Computed values

HSE06 with spin–orbit coupling predicts that free carriers (electrons) in Ca2Sn (Pnma) has a Seebeck coefficient at 900 K and a carrier concentration of 1e+18 cm⁻³ of -79 μV K⁻¹, a Seebeck coefficient at 900 K and a carrier concentration of 1e+19 cm⁻³ of -248 μV K⁻¹, a Seebeck coefficient at 900 K and a carrier concentration of 1e+20 cm⁻³ of -254 μV K⁻¹ and a Seebeck coefficient at 900 K and a carrier concentration of 1e+21 cm⁻³ of -109 μV K⁻¹. r²SCAN with spin–orbit coupling gives holes in Al8SbAs7 (F-43m) a Seebeck coefficient at 900 K and a carrier concentration of 1e+18 cm⁻³ of 645 μV K⁻¹, a Seebeck coefficient at 900 K and a carrier concentration of 1e+19 cm⁻³ of 449 μV K⁻¹, a Seebeck coefficient at 900 K and a carrier concentration of 1e+20 cm⁻³ of 259 μV K⁻¹ and a Seebeck coefficient at 900 K and a carrier concentration of 1e+21 cm⁻³ of 107 μV K⁻¹. HSE06 with spin–orbit coupling predicts that holes in KAlMo2O8 (P-3m1) has a Seebeck coefficient at 900 K and a carrier concentration of 1e+18 cm⁻³ of 825 μV K⁻¹, a Seebeck coefficient at 900 K and a carrier concentration of 1e+19 cm⁻³ of 627 μV K⁻¹, a Seebeck coefficient at 900 K and a carrier concentration of 1e+20 cm⁻³ of 429 μV K⁻¹ and a Seebeck coefficient at 900 K and a carrier concentration of 1e+21 cm⁻³ of 238 μV K⁻¹. HSE06 with spin–orbit coupling predicts that free carriers (electrons) in Cd2GeSiP4 (I-4) has a Seebeck coefficient at 900 K and a carrier concentration of 1e+18 cm⁻³ of -670 μV K⁻¹, a Seebeck coefficient at 900 K and a carrier concentration of 1e+19 cm⁻³ of -472 μV K⁻¹, a Seebeck coefficient at 900 K and a carrier concentration of 1e+20 cm⁻³ of -280 μV K⁻¹ and a Seebeck coefficient at 900 K and a carrier concentration of 1e+21 cm⁻³ of -117 μV K⁻¹. HSE06 with spin–orbit coupling gives holes in LiTaO3 (Pnma) a Seebeck coefficient at 900 K and a carrier concentration of 1e+18 cm⁻³ of 832 μV K⁻¹, a Seebeck coefficient at 900 K and a carrier concentration of 1e+19 cm⁻³ of 634 μV K⁻¹, a Seebeck coefficient at 900 K and a carrier concentration of 1e+20 cm⁻³ of 436 μV K⁻¹ and a Seebeck coefficient at 900 K and a carrier concentration of 1e+21 cm⁻³ of 239 μV K⁻¹. r²SCAN with spin–orbit coupling predicts that free carriers (electrons) in carlfriesite (CaTe3O8) has a Seebeck coefficient at 900 K and a carrier concentration of 1e+18 cm⁻³ of -705 μV K⁻¹, a Seebeck coefficient at 900 K and a carrier concentration of 1e+19 cm⁻³ of -508 μV K⁻¹, a Seebeck coefficient at 900 K and a carrier concentration of 1e+20 cm⁻³ of -316 μV K⁻¹ and a Seebeck coefficient at 900 K and a carrier concentration of 1e+21 cm⁻³ of -141 μV K⁻¹. r²SCAN with spin–orbit coupling predicts that free carriers (electrons) in Cu2MgSiSeS3 (Cm) has a Seebeck coefficient at 900 K and a carrier concentration of 1e+18 cm⁻³ of -512 μV K⁻¹, a Seebeck coefficient at 900 K and a carrier concentration of 1e+19 cm⁻³ of -321 μV K⁻¹, a Seebeck coefficient at 900 K and a carrier concentration of 1e+20 cm⁻³ of -183 μV K⁻¹ and a Seebeck coefficient at 900 K and a carrier concentration of 1e+21 cm⁻³ of -134 μV K⁻¹. HSE06 with spin–orbit coupling predicts that holes in Ba2ZnAs2 (Ibam) has a Seebeck coefficient at 900 K and a carrier concentration of 1e+18 cm⁻³ of 680 μV K⁻¹, a Seebeck coefficient at 900 K and a carrier concentration of 1e+19 cm⁻³ of 525 μV K⁻¹, a Seebeck coefficient at 900 K and a carrier concentration of 1e+20 cm⁻³ of 328 μV K⁻¹ and a Seebeck coefficient at 900 K and a carrier concentration of 1e+21 cm⁻³ of 132 μV K⁻¹. HSE06 hybrid DFT gives holes in CaTi5O11 (Pnma) (remark: The holes are so heavy that they may hop rather than move in bands, which the calculation assumes) a Seebeck coefficient at 900 K and a carrier concentration of 1e+18 cm⁻³ of 815 μV K⁻¹, a Seebeck coefficient at 900 K and a carrier concentration of 1e+19 cm⁻³ of 617 μV K⁻¹, a Seebeck coefficient at 900 K and a carrier concentration of 1e+20 cm⁻³ of 418 μV K⁻¹ and a Seebeck coefficient at 900 K and a carrier concentration of 1e+21 cm⁻³ of 218 μV K⁻¹. HSE06 with spin–orbit coupling predicts that free carriers (electrons) in In2Sn3S7 (P21/m) has a Seebeck coefficient at 900 K and a carrier concentration of 1e+18 cm⁻³ of -572 μV K⁻¹, a Seebeck coefficient at 900 K and a carrier concentration of 1e+19 cm⁻³ of -475 μV K⁻¹, a Seebeck coefficient at 900 K and a carrier concentration of 1e+20 cm⁻³ of -281 μV K⁻¹ and a Seebeck coefficient at 900 K and a carrier concentration of 1e+21 cm⁻³ of -100 μV K⁻¹. HSE06 with spin–orbit coupling gives electrons in Rb3PdF5 (P4/mbm) (remark: The electrons are so heavy that they may hop rather than move in bands, which the calculation assumes) a Seebeck coefficient at 900 K and a carrier concentration of 1e+18 cm⁻³ of -803 μV K⁻¹, a Seebeck coefficient at 900 K and a carrier concentration of 1e+19 cm⁻³ of -604 μV K⁻¹, a Seebeck coefficient at 900 K and a carrier concentration of 1e+20 cm⁻³ of -405 μV K⁻¹ and a Seebeck coefficient at 900 K and a carrier concentration of 1e+21 cm⁻³ of -200 μV K⁻¹. r²SCAN with spin–orbit coupling gives free carriers (electrons) in beta-WSi2 (remark: The undoped crystal's own electrons and holes change the coefficient by 10 μV/K or more up to 10¹⁹ per cm³ at 300 K, up to 10²⁰ at 600 K and up to 10²⁰ at 900 K, and the second set's often at heavier doping and lower temperature too. Those values, of which some even have their sign reversed, hang on the gap, and on giving electrons and holes the same relaxation time. HSE06 gives these bands a gap of 0.41 eV) a Seebeck coefficient at 900 K and a carrier concentration of 1e+18 cm⁻³ of 5 μV K⁻¹, a Seebeck coefficient at 900 K and a carrier concentration of 1e+19 cm⁻³ of -8 μV K⁻¹, a Seebeck coefficient at 900 K and a carrier concentration of 1e+20 cm⁻³ of -118 μV K⁻¹ and a Seebeck coefficient at 900 K and a carrier concentration of 1e+21 cm⁻³ of -150 μV K⁻¹.